First-principles data

When AlRu4Ta [F-43m] is calculated with MACE-MPA-0 (machine-learned potential), the formation energy is 0.02 eV/atom.

We ran vdW-DF-cx on Al4Hf6NbTa [C2/m] (remark: doubtful: it includes the strain energy of another functional's geometry) and found that its formation energy is -0.27 eV/atom.

When CaIn2S4 [Fd-3m] is calculated with DFT-LDA (remark: doubtful: it includes the strain energy of another functional's geometry), the formation energy is -1.07 eV/atom.

We ran DFT (PBEsol) on Cu2GeS2SeTeZn [Cm] and found that its formation energy is -0.33 eV/atom.